Simulation summary

With r2SCAN, we obtain for orthorhombic ErCoSi2 [Cmcm] a ħω_max of 55 meV.
Calculations on InSb2Te4 [R-3m] with PBEsol+SOC yield a ħω_max of 19 meV.
Calculations on IrGe [Pnma] with PBEsol+SOC yield a ħω_max of 32 meV.
Calculations on hexagonal YScZn2Sn2 [P63/mmc] with r2SCAN yield a ħω_max of 29 meV.
Calculations on orthorhombic Y4GaGe3 [Pmm2] with r2SCAN yield a ħω_max of 26 meV.
Calculations on Ta2MoRh [Fm-3m] with r2SCAN yield a ħω_max of 29 meV.
With r2SCAN, we obtain for Sc5SiSe4 [I4/m] a ħω_max of 47 meV.
Calculations on tetragonal LaRh2Sn2 [P4/nmm] with PBEsol+SOC yield a ħω_max of 29 meV.
Calculations on monoclinic Y5S7 [C2/m] with r2SCAN yield a ħω_max of 43 meV.
Calculations on cubic Co2PdTe4 [Fd-3m] with r2SCAN yield a ħω_max of 31 meV.
With PBEsol on HSE06 bands+SOC, we obtain for electron transport in chalcopyrite ZnGeP2 (remark: The power factor isn't converged with the carriers' mesh of wavevectors) a ħω_max of 49 meV.
With r2SCAN, we obtain for tetragonal Ti2Rh [I4/mmm] a ħω_max of 44 meV.
Calculations on orthorhombic BaAu [Pnma] with PBEsol+SOC yield a ħω_max of 13 meV.
Calculations on AsTe [Fm-3m] with PBEsol+SOC yield a ħω_max of 20 meV.
With PBEsol+SOC, we obtain for orthorhombic PtGe a ħω_max of 31 meV.
Calculations on BaPd2P2 [P4/mmm] with r2SCAN yield a ħω_max of 46 meV.
Calculations on A15 Mo3Al [Pm-3n] with r2SCAN yield a ħω_max of 44 meV.
With r2SCAN, we obtain for tetragonal TaSiAs [P4/nmm] a ħω_max of 58 meV.
With PBEsol on HSE06 bands+SOC, we obtain for hole carriers in 1T-ZrS2 [P-3m1] a ħω_max of 43 meV.
With r2SCAN, we obtain for orthorhombic LaPdGa [Pnma] a ħω_max of 22 meV.
Calculations on ZrSiSe [P4/nmm] with r2SCAN yield a ħω_max of 45 meV.
Calculations on hexagonal Ba5Al5Pb [P-6m2] with r2SCAN yield a ħω_max of 38 meV.
With r2SCAN, we obtain for tetragonal HfNiAu [I4mm] a ħω_max of 24 meV.
With r2SCAN, we obtain for ZrRhGe [Pnma] a ħω_max of 34 meV.